DFT results

Al$_{3}$Ca$_{3}$N$_{5}$ (P$\bar{1}$, triclinic) was studied in r2SCAN+rVV10, harmonic, where its lowest zone-centre optical mode frequency calculated with r2SCAN (negative if imaginary) equals 90 cm⁻¹, its r2SCAN wavenumber of the highest optical mode at Γ excluding the non-analytical term equals 847 cm⁻¹, its lowest cell-doubling phonon frequency (r2SCAN, negative if imaginary) equals 77 cm⁻¹, its wavenumber of the largest imaginary mode at the r²SCAN level (written as negative, 0 if absent) equals 0 cm⁻¹, its maximum phonon frequency (r2SCAN) equals 878 cm⁻¹ and its mean phonon wavenumber at the r²SCAN level equals 411 cm⁻¹.
BaSrNiWO6 (F-43m) was studied in r2SCAN+U+rVV10, where its bulk modulus B$_{0}$ equals 156 GPa.
Ir$_{3}$Ni$_{2}$Sr (P6/mmm, hexagonal) was studied in r2SCAN, where its modulus of rigidity equals 87 GPa and its Young's modulus equals 226 GPa.
Within r2SCAN, against HSE06's band edges, Pd$_{\mathrm{Ga}}$ in GaN is found to have a donor CTL below the CB minimum of 2.41 eV, an acceptor CTL w.r.t. VBM of 2.27 eV and a deepest defect level measured from the nearest band edge of 0.93 eV.
Within HSE06, ordered Ba$_{0.5}$Sr$_{0.5}$La$_{2}$O$_{4}$ (Pmc2$_{1}$, orthorhombic) is found to have a computed band gap E$_{g}$ of 4.65 eV.
Within r2SCAN, the AlAgMg$_{2}$ (310) surface (Cmcm, orthorhombic) is found to have a work function of 3.68 eV.
The (001) surface of Ir4ZnGa3 (P4/mmm) was studied in the study of adsorption in the RPA (on RPBE's orbitals and structures), where its RPA energy of atop CO relative to its most stable non-atop site equals -0.06 eV.
Within the study of adsorption in HSE06 (starting from r2SCAN's structures), the (010) surface of Ti3Sn7O20 (Cmmm) is found to have an adsorption energy E$_{ads}$ of CO calculated with the HSE06 hybrid functional of -0.36 eV.
Within NEVPT2, Mg7Al22O40 (Cm) is found to have a Ni(II) ³T2 crystal-field band energy of 1.341 eV, a ³T1(F) crystal-field transition energy of divalent nickel of 2.25 eV and an E(³T_1(P)) of Ni²⁺ of 3.79 eV.
Within PBEsol, the Zr$_{8}$Mg (041) surface (Cmcm, orthorhombic) is found to have a work function of 3.64 eV.
Ag3SiTe4 (I-42m) was studied in r2SCAN, harmonic, where its lowest zone-centre optical mode frequency calculated with r2SCAN (negative if imaginary) equals 31 cm⁻¹, its r2SCAN wavenumber of the highest optical mode at Γ excluding the non-analytical term equals 328 cm⁻¹, its lowest cell-doubling phonon frequency (r2SCAN, negative if imaginary) equals 25 cm⁻¹, its wavenumber of the largest imaginary mode at the r²SCAN level (written as negative, 0 if absent) equals 0 cm⁻¹, its maximum phonon frequency (r2SCAN) equals 328 cm⁻¹ and its mean phonon wavenumber at the r²SCAN level equals 119 cm⁻¹.
Within r2SCAN, GaNi$_{4}$Fe$_{3}$ (I4/mmm, tetragonal) is found to have an average energy of a set of vacancies of 1.47 eV.
Within r2SCAN, the Mg$_{2}$Sr$_{3}$O$_{5}$ (110) surface (Immm, orthorhombic) is found to have a γ$_{surf}$ of 0.80 J/m².
Within r2SCAN, from the Fermi surface, Fe3Ir13 (Im-3m) is found to have an average plasma frequency of 4.54 eV.
Within r2SCAN+U+rVV10, Fe$_{3}$Sb$_{2}$O$_{4}$Br$_{4}$ (Cmce, orthorhombic) (remark: the magnetic order is undecided) is found to have a net magnetic moment μ of 0.00 μB per atom.
Zr$_{2}$HfSi$_{2}$ (P4/mbm, tetragonal) was studied in r2SCAN, where its modulus of rigidity equals 100 GPa and its Young's modulus equals 243 GPa.